Simulation summary

K4SnTe4 [P-421c] by PBE → magnetic moment per atom 0.0 μB per atom
Nb5C4S [R3m] by PBE → atomic volume 13 Å³ per atom
Ba2TaMoO6 [Fm-3m] by r²SCAN+U → density ρ 7.71 g/cm3, energy above the lowest-energy combination of other phases -80 meV/atom
BaPb2F6 [P3] by PBE0 → calculated direct band gap 6.08 eV, density ρ 7.34 g/cm3, energy above the lowest-energy combination of other phases 42 meV/atom
LiSnN [P63mc] by optB86b-vdW → density ρ 4.99 g/cm3
CF2 [Pnma] by r²SCAN+rVV10 → atomic volume 10 Å³ per atom
BaGe2S5 [C2] by r²SCAN+rVV10 → density ρ 3.71 g/cm3, cohesive energy Ec 4.19 eV per atom; vs experiment: BaGe2S5 (cubic, Fd-3m): density = 3.55 g/cm³ (calculated from X-ray cell)
Li2BaMgN2 [P-4m2] by r²SCAN → magnetic moment per atom 0.0 μB per atom